Simulation summary

With r²SCAN+rVV10, we obtain for Ta(110) on top of Ti-terminated orthorhombic perovskite-type CaTiO3(010) (remark: this method failed a lab check: a work of adhesion's change between two substrates) a separation work of 2.70 J/m^2, a work of adhesion (limited to the metal's work of cohesion) of 2.70 J/m^2 and a contact angle θ of 93.2 °.
Calculations on the cubic BaSe(100)/cubic SrS(100) interface with r²SCAN+rVV10 yield an ideal work of separation (W_sep) of 0.377 J/m^2, a shortest nearest-neighbour distance across the interface of 3.26 Å and an interface dipole Δ of 0.0973 eV.